Calculated properties

formula; symmetry; case; experiment; theory; remark; surface formation energy [J/m²]
(11-20) GeSiCSn surface; P3m1, trigonal; 7.5 Å thick film; -; LDA; doubtful: it includes the strain energy of another functional's geometry; 0.99
CuSe2 (copper diselenide); Pnnm, orthorhombic; (010) surface, 12.5 Å thick film; -; PBE; -; 0.13
(001) TiGe2O6 surface; C2/c, monoclinic; 5.2 Å thick film; -; r2SCAN; doubtful: it includes the strain energy of another functional's geometry; 1.27
CsICl2 (cesium dichloroiodate); R-3m, rhombohedral; (11-20) surface, 6.0 Å thick film; -; PBE+D3; doubtful: it includes the strain energy of another functional's geometry; 0.14
(11-20) Cd2AsCl surface; R3m, rhombohedral; 6.6 Å thick film; -; PBE+D3(BJ); doubtful: it includes the strain energy of another functional's geometry; 0.29
(0001) ordered Hf0.25Zr0.75 surface; P6_3/mmc, hexagonal; 10.2 Å thick film; -; PBE; doubtful: it includes the strain energy of another functional's geometry; 1.67
(11-20) gamma-molybdenum monocarbide surface; P-6m2, hexagonal; 7.2 Å thick film; -; PET-OMat-S (machine-learned potential); -; 3.46
MnP-type PdGe; Pnma; (001) surface, 9.5 Å film; -; PBEsol; doubtful: it includes the strain energy of another functional's geometry; 1.43
(11-20) TlBiSeTe surface; R3m, rhombohedral; 8.7 Å thick film; -; PBE; -; 0.26
AuTl2; I4/mcm; (101) surface, 6.8 Å film; -; PBE; -; 0.28
(100) TaWGe2Si2 surface; C2/m, monoclinic; 12.3 Å thick film; -; PBEsol; doubtful: it includes the strain energy of another functional's geometry; 1.98
(010) HfTa2NbC4 surface; C2/m, monoclinic; 4.8 Å thick film; -; r2SCAN; -; 3.69
(100) PdNiGe2 surface; Pmn2_1, orthorhombic; 7.0 Å thick film; -; RPBE; doubtful: it includes the strain energy of another functional's geometry; 1.04
beta-Ga2O3; C2/m; (100) surface, 6.0 Å film; -; RPBE; doubtful: it includes the strain energy of another functional's geometry; 0.29
lautite (CuAsS); -; (001) surface, 10.7 Å thick film; -; PBEsol; -; 1.07
(001) OsSbSe surface; P2_1/c, monoclinic; 5.9 Å thick film; -; PBE; doubtful: it includes the strain energy of another functional's geometry; 1.05
(11-20) ordered Mg0.5Cd0.5Se surface; P3m1, trigonal; 8.6 Å thick film; -; MACE-MPA-0 (machine-learned potential); -; 0.33
InAlPSb; R3m; (11-20) surface, 8.5 Å film; -; PET-OMat-S (machine-learned potential); -; 0.28
Sr (strontium); Im-3m, cubic; (311) surface, 8.0 Å thick film; -; PET-OMAD-S (machine-learned potential); -; 0.35
w-BN; P63mc; (11-20) surface, 12.8 Å film; -; non-SCC DFTB+LJ (tight binding); -; 1.49
(11-20) Ga2AlSb3 surface; P3m1, trigonal; 4.4 Å thick film; -; PBE; -; 0.39
(001) beta-zirconium monosilicide surface; Cmcm, orthorhombic; 13.2 Å thick film; -; PBE; -; 1.77
BaMg2P2; P-3m1; (11-20) surface, 6.6 Å film; -; PET-OMAD-S (machine-learned potential); -; 0.80
Si2CGe; P3m1; (11-20) surface, 8.7 Å film; -; PBEsol+D3(BJ); doubtful: it includes the strain energy of another functional's geometry; 0.70
CaB6; Pm-3m; (110) surface, 5.8 Å film; -; LDA; doubtful: it includes the strain energy of another functional's geometry; 3.15
(110) MoGeSi surface; I4mm, tetragonal; 6.8 Å thick film; -; LDA; -; 2.24
(001) TaMoO4 surface; P2_1/c, monoclinic; 5.0 Å thick film; -; PET-MAD-S 1.6 (machine-learned potential); -; 1.43
TiO2(B); C2/m; (100) surface, 17.3 Å film; TiO2 (rutile, P42/mnm): mean surface energy 2.2 J/m² (calorimetry); SevenNet-l3i5 (machine-learned potential); -; 0.73
θ-TaN; P-6m2; (11-20) surface, 8.8 Å film; -; PBEsol; -; 3.48
(010) CsBaI3 surface; Pnma, orthorhombic; 10.5 Å thick film; -; MACE-MPA-0 (machine-learned potential); -; 0.17
alpha-Ti; P63/mmc; (0001) surface, 20.9 Å film; Ti (P63/mmc): mean surface energy 1.7 J/m²; PBE; -; 1.95
TaAs2 (tantalum diarsenide); C2/m, monoclinic; (001) surface, 20.2 Å thick film; -; LDA; doubtful: it includes the strain energy of another functional's geometry; 2.19